First-principles data

When Hf at the Ga position neighboring Li at the Ga position in beta-gallia (charge 0, spin 1/2, on the Ga site with 6 O at a mean 2.00 Å and the Ga site with 6 O at a mean 2.00 Å, about C1 symmetry, nucleus: Ga with 4 O at 1.80 to 1.88 Å, 3.3 Å from the atom with the most spin) is calculated with HSE06 (remark: the isotropic part lacks core polarization), the A_iso(⁶⁹Ga) is -6.01 MHz and the dipolar hyperfine coupling T(⁶⁹Ga) (A∥ = A_iso + 2T) is 0.46 MHz.
When a Pt interstitial in zinc-blende gallium monoarsenide [F-43m] (charge +1, spin 1/2, about C1 symmetry, nucleus: Ga with 4 As at 2.41 to 2.75 Å and 1 Pt at 2.49 Å, 2.75 Å from the atom with the most spin) is calculated with r2SCAN on HSE06 geometries (remark: the isotropic part lacks core polarization; in a test radical the isotropic part was over 25% off the all-electron value), the A_iso(⁶⁹Ga) is -17.9 MHz and the dipolar hyperfine coupling T(⁶⁹Ga) (A∥ = A_iso + 2T) is -3.59 MHz.
We ran HSE06 on a vacancy of Ga next to interstitial H in zinc-blende GaP [F-43m] (charge -1, spin 1/2, about Cs symmetry, nucleus: Ga with 4 P at 2.35 to 2.38 Å, 2.35 Å from the atom with the most spin, mean of 2 alike) (remark: the isotropic part lacks core polarization) and found that its A_iso(⁶⁹Ga) is -42.6 MHz and its dipolar hyperfine coupling T(⁶⁹Ga) (A∥ = A_iso + 2T) is 3.45 MHz.
When Ca at the Ga position neighboring Si at the Ga position in wurtzite gallium mononitride (charge +1, spin 1/2, about C1 symmetry, nucleus: Ga with 4 N at 1.92 to 1.96 Å, 1.96 Å from the atom with the most spin) is calculated with DD-PBE0 on HSE06 geometries (remark: the isotropic part lacks core polarization), the A_iso(⁶⁹Ga) is -93.9 MHz and the dipolar hyperfine coupling T(⁶⁹Ga) (A∥ = A_iso + 2T) is 1.87 MHz.